{"formula": "Ti₂TaNbN₄", "sg": "P2/m", "case": "+1.2% shear strain between [001] and [010]", "xc": "PBE", "⟨dNN⟩ [Å]": 2.142, "smallest first-neighbour distance of titanium [Å]": 2.118, "maximum first-shell Ti–neighbour separation r_max [Å]": 2.154}
{"formula": "rubidium hydrogen sulfate (RbHSO₄)", "sg": "P2₁/c", "case": "on the lattice of CsHSO4", "xc": "PBEsol", "⟨dNN⟩ [Å]": 1.561, "⟨d⟩ from the Rb site to its 12 NNs [Å]": 3.271}
{"formula": "FePtPd6", "sg": "P4/mmm", "case": "on the lattice of FePtNi6", "xc": "PBEsol", "⟨dNN⟩ [Å]": 2.472, "⟨d⟩ from the Pd site to its 12 NNs [Å]": 2.507}
{"formula": "BaMg₁₄Ga", "sg": "Amm2", "case": "+1% biaxial strain in the (010) plane, other dimensions held", "xc": "LDA", "⟨dNN⟩ [Å]": 3.039, "smallest first-neighbour distance of magnesium [Å]": 2.817, "maximum first-shell Mg–neighbour separation r_max [Å]": 3.473}
{"formula": "ordered Sc₀.₅Al₀.₅N", "sg": "P-6m2", "case": "+4.5% shear strain between [1-100] and [0001]", "xc": "LDA", "⟨dNN⟩ [Å]": 2.017, "smallest first-neighbour distance of scandium [Å]": 2.017, "maximum first-shell Sc–neighbour separation r_max [Å]": 2.152}
{"formula": "Li2NbOsN6", "sg": "R-3", "case": "on the lattice of Li2NbOsO6", "xc": "PBEsol", "⟨dNN⟩ [Å]": 1.942, "⟨d⟩ from the N site to its 3 NNs [Å]": 1.982}
{"formula": "tetradymite-type Sb₂SeTe₂", "sg": "R-3m", "case": "+3% uniaxial strain along [11-20], other dimensions held", "xc": "PBE+D3(BJ)", "⟨dNN⟩ [Å]": 2.990, "smallest first-neighbour distance of tellurium [Å]": 2.989, "maximum first-shell Te–neighbour separation r_max [Å]": 3.010}
{"formula": "YPtZn", "sg": "I4mm", "case": "+1.5% shear strain between [001] and [100]", "xc": "PBEsol", "⟨dNN⟩ [Å]": 2.777, "smallest first-neighbour distance of yttrium [Å]": 2.820, "maximum first-shell Y–neighbour separation r_max [Å]": 3.017}
{"formula": "RbCu₄Te₃", "sg": "P4/mmm", "case": "+4.5% biaxial strain in the (001) plane, other dimensions held", "xc": "r2SCAN", "⟨dNN⟩ [Å]": 2.793, "smallest first-neighbour distance of copper [Å]": 2.616, "maximum first-shell Cu–neighbour separation r_max [Å]": 3.097}
{"formula": "ordered AlTe₀.₅Se₀.₅", "sg": "R3m", "case": "+2.25% shear strain between [11-20] and [0001]", "xc": "PBE+D3(BJ)", "⟨dNN⟩ [Å]": 2.547, "smallest first-neighbour distance of selenium [Å]": 2.504, "maximum first-shell Se–neighbour separation r_max [Å]": 2.506}
{"formula": "SnPtS2Se2", "sg": "P3m1", "case": "+2.25% shear strain between [11-20] and [0001]", "xc": "PBE+D3(BJ)", "⟨dNN⟩ [Å]": 2.540, "smallest first-neighbour distance of sulfur [Å]": 2.435, "maximum first-shell S–neighbour separation r_max [Å]": 2.617}
{"formula": "RbGeBr3", "sg": "Pm-3m", "case": "on the lattice of RbSnBr3", "xc": "PBE", "⟨dNN⟩ [Å]": 3.183, "⟨d⟩ from the Ge site to its 6 NNs [Å]": 2.940}